Simulation summary

Bi$_{3}$AuCo (P2$_{1}$/m, No. 11), +2% (001) biaxial strain; DFT (r2SCAN); maximum first-shell Bi–neighbour separation r$_{max}$: 3.068 angstrom; (001) out-of-plane strain: -2.290 %
CaK$_{2}$Ge$_{2}$S$_{4}$ (C2/m, No. 12); SevenNet-0+D3(BJ) (machine-learned potential); volume: 24.1 A^3/atom
BaGeAs$_{2}$O$_{8}$ (C2/m, No. 12), +1% (001) biaxial strain, out-of-plane dimension fixed; DD-r2SCANH; calculated E$_{g}$ (direct): 7.082 eV
PdFe$_{2}$Nb$_{2}$Ti (I4mm, No. 107); DFT (PBEsol); compression modulus: 214 GPa
chalcopyrite AlGaN$_{2}$, +0.8% (100) biaxial strain; hybrid DFT (HSE06); calculated E$_{g}$ (direct): 4.165 eV
Hf2Ni2AlSb (I-42d); DFT (PBEsol); effective mass of electrons: 0.51 mₑ
Ge$_{5}$Si$_{3}$ (Cm, No. 8), -2% (010) biaxial strain; hybrid DFT (HSE06); calculated E$_{g}$ (direct): 1.141 eV; energy relative to the unstrained structure: 10.78 meV atom⁻¹; ⟨σ$_{∥}$⟩ (tension positive): -4.061 GPa
AgLi$_{4}$NI$_{2}$ (Immm, No. 71); hybrid DFT (HSE06); calculated energy gap: 2.47 eV
Ba4Se2BrCl3 (Cm); HISS; calculated E$_{g}$ (direct): 4.527 eV
Hg3Cd5S8 (R3m); DFT (PBEsol); volume: 24.9 A^3/atom
Zn$_{2}$Ca$_{3}$Sr (P4mm, No. 99); LDA (VWN); average DOS within approximately ±0.2 eV of the Fermi level: 0.771 states/eV per atom
Ti3C2N (P-3m1); MACE-MPA-0 (machine-learned potential) (remark: without LO-TO splitting); top zone-centre optical mode: 684 cm^-1